Simulation summary

Calculations on LiGaC (F-43m) with DFT (PBEsol) yield a bulk modulus of 129 GPa.
Calculations on MnCrCaP2 (I-4m2, No. 119) (biaxially strained by -1.5% in the (100) plane) with r2SCAN meta-GGA (remark: doubtful) yield a ΔE vs. the undeformed cell of 2.990 meV per atom and a mean in-plane stress (negative in compression) of -1.880 GPa.